First-principles data

Task: estimate the PET-OMat-S (machine-learned potential) result for Pb3ZnSSe3 (No. 38) (at 0.5 GPa).
Answer: mean atomic volume 28.5 Å³ per atom

Q: What does HISS give for Ta2Al3Ti2 (R-3m)?
A: The minimum optical phonon frequency ω_min at the Γ point (imaginary modes negative) is 114.4 cm⁻¹.

Q: What does HSE06 hybrid DFT give for ScAgSe2 (No. 113) (on the lattice of TmAgSe2)?
A: The theoretical minimum vertical band gap is 1.504 eV.

Q: What does r2SCANh give for K2PdZn2Cl8 (C2/m)?
A: The theoretical band-gap energy is 2.98 eV.

Q: What does r2SCAN meta-GGA give for BeHgZn2Se4 (R3m) (+3% uniaxial strain along [0001])?
A: The lattice parameter a is 3.955 angstrom, the cell parameter along the c axis is 41.06 angstrom, the crystallographic density Dx is 5.878 g/cc, the mean nearest-neighbor separation is 2.420 angstrom, the shortest Be–neighbor distance in the first coordination shell is 2.247 angstrom and the maximum first-shell bond length around beryllium is 2.383 angstrom.

Task: estimate the SevenNet-l3i5 (machine-learned potential) result for LiSbO3 (No. 167).
Answer: shear modulus (VRH average) 90.72 GPa, VRH Young's modulus 225.6 GPa, elastic stiffness c11 277.2 GPa, elastic stiffness c12 87.32 GPa, elastic stiffness c13 92.00 GPa and elastic stiffness c33 227.8 GPa

Q: What does HISS give for rock-salt PbTe (Fm-3m) (+1.2% shear strain between [110] and [001])?
A: The theoretical minimum vertical band gap is 1.266 eV, the strain energy per atom is 0.260 meV per atom and the σ_shear is 0.205 GPa.
In the lab, unstrained PbTe (rocksalt, Fm-3m) shows a smallest direct gap of 0.32 eV (300 K, direct).

Task: estimate the r2SCAN meta-GGA result for MgBeZn3Se5 (Imm2).
Answer: mean atomic volume 22.2 Å³ per atom

Task: estimate the DFT (PBEsol) result for WPt7 (No. 225).
Answer: formation energy from the elements -0.08 eV atom⁻¹

Q: What does DFT (PBEsol) give for PbGe8C (R3m) (remark: doubtful: the k-mesh, or the interpolation on it, may be too coarse)?
A: The electronic density of states near the Fermi level (within about 0.2 eV) is 0.152 states/eV per atom.

Q: What does PBEsol+DMFT give for Rh5Co (P-3m1)?
A: The largest screened d-shell local moment in the paramagnetic phase is 0.958 μ_B, the maximum equal-time d-shell moment is 1.747 μ_B and the quasiparticle mass enhancement factor m*/mb is 1.621.

Q: What does r2SCAN meta-GGA give for SrScF5 (No. 71)?
A: The mean atomic volume is 17.5 Å³ per atom.